Simulation summary

cubic trigermanium tetranitride [I-43d], P = 15 GPa by HSE06@PBE -> calculated smallest valence-to-conduction band gap at the same k-point 4.164 eV
monoclinic strontium magnesium nitride (Sr3Mg3N4) [P2/m] by PBE (remark: doubtful) -> density of states within about 0.2 eV of the Fermi energy 0.036 states/eV per atom